rev-vdW-DF2 predicts that a bilayer of H-WSTe (S-W-Te from the bottom) on H-WSTe (Te-W-S from the bottom) midway between AbA BaB and AbA CbC stacking (sites lettered from the bottom, anions in capitals) (remark: not checked against measurements; sensitive to the choice of valence shells) has an energy relative to AbA BaB stacking of 14.26 meV per unit cell and a vdW gap d_vdW (atomic plane to atomic plane) of 3.084 Å.